Task: estimate the PET-OMAD-S (machine-learned potential) result for KLiMgS<sub>2</sub> (#119).
Answer: cell volume per atom 21.7 Å³ per atom

Task: estimate the DFT (LDA) result for TaNiCuAl (#216).
Answer: near-Fermi-level density of states (DOS, window half-width ≈ 0.2 eV) 0.472 states/eV per atom and average Fermi velocity 4.492 10⁵ m/s

Task: estimate the PET-OMAD-S (machine-learned potential) result for ordered Sn<sub>0.2</sub>Si<sub>0.8</sub> (#12).
Answer: θ<sub>D</sub>^el 395.0 K

Task: estimate the DFT-PBEsol result for Fe<sub>2</sub>CoPb (#216).
Answer: net spin moment 1.40 μB per atom

Task: estimate the DFT-PBEsol result for BaSnSb<sub>2</sub>O<sub>8</sub> (#164).
Answer: G<sub>Hill</sub> 19.72 GPa, E<sub>Hill</sub> 53.34 GPa, elastic stiffness coefficient c<sub>11</sub> 118.2 GPa, elastic stiffness coefficient c<sub>12</sub> 71.03 GPa, elastic stiffness coefficient c<sub>13</sub> 25.74 GPa and elastic stiffness coefficient c<sub>33</sub> 84.66 GPa

Task: estimate the PET-MAD-S 1.6 (machine-learned potential) result for Mg3Zn5S7Se (P3m1).
Answer: cell volume per atom 21.1 Å³ per atom

Task: estimate the PET-OMAD-S (machine-learned potential) result for LaSc2Ga2N5 (R-3m) (remark: without LO-TO splitting).
Answer: ω<sub>max</sub>(Γ) 625 cm^-1

Q: What does DD-r²SCANH give for SeOF2 (P1)?
A: The calculated bandgap is 7.30 eV.